{"compound": "Sr2HfSnO6", "space_group": "P21/m, no. 11", "method": "r2SCAN meta-GGA", "mean atomic volume [Å³ per atom]": 13.5}
{"compound": "AgSbF6", "space_group": "R-3, no. 148", "method": "HSE06 hybrid DFT", "computed minimum direct energy gap [eV]": 3.81}
{"compound": "ScCuBe", "space_group": "P-6m2, no. 187", "method": "r2SCAN meta-GGA", "formation enthalpy [eV atom⁻¹]": -0.14}
{"compound": "BaCaSn", "space_group": "Pnma, no. 62", "method": "r2SCAN+rVV10", "CBM effective mass [mₑ]": 0.30}
{"compound": "Ra2Ge", "space_group": "Fm-3m, no. 225", "method": "r2SCAN meta-GGA", "plasmonic quality factor −ε1/ε2 at 633 nm": 0.00, "reflectance (633 nm) [%]": 40, "visible light transmission (VLT) at 10 nm film thickness [%]": 31}
{"compound": "CsKHfO3", "space_group": "Cc, no. 9", "method": "r2SCAN meta-GGA", "D_calc [g/cm³]": 5.60, "E_compound − E_competing phases [meV atom⁻¹]": 37, "atomization energy per atom [eV atom⁻¹]": 5.42}
{"compound": "BaInSn", "space_group": "P63mc", "method": "phonons alone in r2SCAN, at 300 K", "r2SCAN electron mean free path at room temperature [nm]": 4.8}
{"compound": "KBaInI4", "space_group": "I212121, no. 24", "method": "G₀W₀@r2SCAN (with r2SCAN's spin-orbit coupling added)", "computed smallest direct gap from G0W0 with spin-orbit coupling [eV]": 4.70, "computed energy difference between the lowest direct and fundamental quasiparticle gaps (G₀W₀ including spin–orbit coupling) [eV]": 0.32}
{"compound": "TiMoTc2", "space_group": "Fm-3m", "method": "r2SCAN meta-GGA", "ρ(300 K) for 8 nm × 8 nm wire from r2SCAN [uOhm cm]": 32.8}
{"compound": "SrNiSn2", "space_group": "Cmcm", "method": "r2SCAN meta-GGA", "solar-weighted absorptance of a planar surface [%]": 47, "plasmonic quality factor −ε1/ε2 at 633 nm": 0.00, "reflectance (633 nm) [%]": 44, "visible light transmission (VLT) at 10 nm film thickness [%]": 37, "reflectivity difference ΔR between polarisations at λ = 633 nm [points]": 2, "mean interband contribution to Im ε between 800 and 2500 nm": 21.7}
{"compound": "MgZnO2", "space_group": "I41/amd", "system": "temperature: 300, bands: hse06, carriers: holes, doping: 19", "method": "r2SCAN's bands fitted to HSE06's (with spin-orbit coupling)", "Eg used (HSE06+SOC) [eV]": 3.75}
{"compound": "Li4Pb7", "space_group": "Immm, no. 71", "method": "DFT (PBE)", "formation enthalpy [eV atom⁻¹]": -0.16}
{"compound": "Tl3V5O14", "space_group": "P31m, no. 157", "method": "an optimally tuned hybrid (PBE-based)", "tuned short-range Fock exchange fraction α [%]": 16.1, "⟨r²⟩ − ⟨r⟩² of the Wannier function used for tuning [Å²]": 1.29}
{"compound": "NaHfF5", "space_group": "R-3, no. 148", "method": "r2SCAN meta-GGA", "D_calc [g/cm³]": 5.65, "E_compound − E_competing phases [meV atom⁻¹]": 3, "atomization energy per atom [eV atom⁻¹]": 5.51}
{"compound": "LaNiPH2", "space_group": "P63/mmc", "method": "r2SCAN meta-GGA", "mean atomic volume [Å³ per atom]": 12.4}
{"compound": "LuCrC2", "space_group": "Pnma, no. 62", "method": "a learned potential, Reuss's bound at 300 K, on a structure that the potential relaxed and DFT didn't", "bulk modulus in the Reuss approximation at room temperature computed with a machine-learned force field [GPa]": 203.8}